{"formula": "monoclinic Ag₂CdGeSe₃S", "sg": "Cm, no. 8", "xc": "HSE06", "remark": "doubtful: it includes the strain energy of another functional's geometry", "excess enthalpy over a mechanical mixture of I4̄2m Ag₂CdGeS₄ and I4̄2m Ag₂CdGeSe₄ [meV atom⁻¹]": 2.087}